Simulation summary

Formula  Symmetry  Case  Method  Remark  Result
GaAl6P3As4  P-1  neutral Ga-on-As antisite (next to 4 Al and 2 Ga), 28-atom cell  PBEsol  -  mean density of states in a window of roughly ±0.4 eV centred on EF 0.308 states/eV per atom
Fe6Pt2PdNi  #99  substitutional Ru impurity at the Fe site (site 1 of 6), 4.17% Ru doping  r2SCAN  -  mean density of states in a window of roughly ±0.4 eV centred on EF 0.668 states/eV per atom; spin polarization P close to the Fermi level -57.92 %; total magnetization of the cell 78.53 Bohr magnetons; maximum site-projected spin moment 3.293 Bohr magnetons
ordered Sn0.4Ge0.6  #80  neutral native Ge interstitial, 30 atoms/cell  HSEsol  -  mean density of states in a window of roughly ±0.4 eV centred on EF 0.121 states/eV per atom
Hf4SbAs2P  P-6m2  Pb substituting for Sb, 1 in 4  r2SCAN+SOC  -  mean density of states in a window of roughly ±0.4 eV centred on EF 0.299 states/eV per atom
Ba2Ag3GaAl4  #115  substitutional Cu impurity at the Ag site (5-fold site), 16.7% Cu doping  HSE06  doubtful: the cells may differ in a second way, such as a distortion that only some of them made, so their differences needn't come from the stated change  mean density of states in a window of roughly ±0.4 eV centred on EF 0.464 states/eV per atom
4Hb-TaS2  -  substitutional Zn impurity at the Ta site (site 2 of 2), 1 out of 12  HSEsol  -  mean density of states in a window of roughly ±0.4 eV centred on EF 0.388 states/eV per atom
Ca2PtAu  #123  substitutional In impurity at the Au site, 1 out of 8  PBEsol  -  mean density of states in a window of roughly ±0.4 eV centred on EF 0.431 states/eV per atom
Nb2Mo2S7Se  #6  -  rev-vdW-DF2  -  mean density of states in a window of roughly ±0.4 eV centred on EF 0.531 states/eV per atom
ZrGa2-type TiAl2  -  substitutional Na impurity at the Ti site, 1 out of 12  SOGGA  -  mean density of states in a window of roughly ±0.4 eV centred on EF 0.506 states/eV per atom
Ti8Ta2Al4C5Cl  Pm  close pair  PBEsol  -  mean density of states in a window of roughly ±0.4 eV centred on EF 0.406 states/eV per atom
Sr2Ga3  #63  -  SG4  -  mean density of states in a window of roughly ±0.4 eV centred on EF 0.600 states/eV per atom
ZrPt2Se3Te3  #8  -  rev-vdW-DF2  -  mean density of states in a window of roughly ±0.4 eV centred on EF 0.321 states/eV per atom
Au8In  #12  neutral vacancy on the Au sublattice (site 2 of 3), 27 atoms/cell  GAM  -  mean density of states in a window of roughly ±0.4 eV centred on EF 0.280 states/eV per atom
Ir2Co3Rh  #25  -  GAM  -  mean density of states in a window of roughly ±0.4 eV centred on EF 1.228 states/eV per atom; spin polarization P close to the Fermi level -30.96 %; maximum site-projected spin moment 1.954 Bohr magnetons
WRuCu2Al6  #38  neutral Ru-on-Al antisite defect (site 3 of 6), 30 atoms/cell  HSE06  -  mean density of states in a window of roughly ±0.4 eV centred on EF 0.312 states/eV per atom
ZnWF6  #148  neutral vacancy on the W sublattice, 32 atoms/cell  PBEsol  -  mean density of states in a window of roughly ±0.4 eV centred on EF 0.625 states/eV per atom
Y8SiAs4S3  #166  neutral Ne interstitial, 32 atoms/cell  PBEsol  -  mean density of states in a window of roughly ±0.4 eV centred on EF 0.228 states/eV per atom
CoPtNi3Al3  #6  neutral vacancy on the Ni sublattice (site 1 of 3), 24 atoms/cell  MS0  -  mean density of states in a window of roughly ±0.4 eV centred on EF 0.568 states/eV per atom
Fe14GaGe  #65  neutral vacancy on the Fe sublattice (site 1 of 6), 32 atoms/cell  PBEsol  -  mean density of states in a window of roughly ±0.4 eV centred on EF 0.970 states/eV per atom; spin polarization P close to the Fermi level -4.89 %; total magnetization of the cell 57.5 Bohr magnetons; maximum site-projected spin moment 2.462 Bohr magnetons
Mn2CoB2  #65  substitutional Ni impurity at the Mn site, 25% Ni doping  WC  -  mean density of states in a window of roughly ±0.4 eV centred on EF 0.716 states/eV per atom; spin polarization P close to the Fermi level -15.52 %; total magnetization of the cell 8.044 Bohr magnetons; maximum site-projected spin moment 1.911 Bohr magnetons
ordered Ge1.5Si1.5C2  #44  substitutional P impurity at the Ge site (site 1 of 3), 1 out of 15  PBEsol  doubtful: it relaxed to a cell whose proportions differ from the given one's by over 8%  mean density of states in a window of roughly ±0.4 eV centred on EF 0.198 states/eV per atom
Ta3WS6Te2  P1  P substituting for S (next to 2 Ta and 1 W), 1 in 24  rVV10  -  mean density of states in a window of roughly ±0.4 eV centred on EF 0.578 states/eV per atom
Mo9NiSi6  #5  -  LDA (VWN)  -  mean density of states in a window of roughly ±0.4 eV centred on EF 0.629 states/eV per atom
CrGa4  #229  -  PBEsol  -  mean density of states in a window of roughly ±0.4 eV centred on EF 0.256 states/eV per atom
BaRhAl6  #123  neutral native Rh interstitial, 32 atoms/cell  HSE12s+SOC  -  mean density of states in a window of roughly ±0.4 eV centred on EF 0.336 states/eV per atom
SrCoIrGe2  #22  -  r2SCAN  -  mean density of states in a window of roughly ±0.4 eV centred on EF 0.364 states/eV per atom
SrPdSb  #194  neutral Sr-on-Sb antisite defect, 24 atoms/cell  PBEsol  doubtful  mean density of states in a window of roughly ±0.4 eV centred on EF 0.467 states/eV per atom
Au6Ag2Zn3  #12  -  rVV10+SOC  -  mean density of states in a window of roughly ±0.4 eV centred on EF 0.277 states/eV per atom
Pd9AuSn2  #123  neutral vacancy on the Sn sublattice, 24 atoms/cell  WC  -  mean density of states in a window of roughly ±0.4 eV centred on EF 0.936 states/eV per atom
TaIrCo  #194  substitutional Nb impurity at the Ta site, 8.33% Nb doping  GAM  -  mean density of states in a window of roughly ±0.4 eV centred on EF 0.715 states/eV per atom
BaSrAg2Zn2  #164  -  r2SCAN+SOC  -  mean density of states in a window of roughly ±0.4 eV centred on EF 0.646 states/eV per atom
FeNbF6  #225  -  optB88-vdW+U  -  mean density of states in a window of roughly ±0.4 eV centred on EF 0.587 states/eV per atom; spin polarization P close to the Fermi level -99.36 %; maximum site-projected spin moment 3.879 Bohr magnetons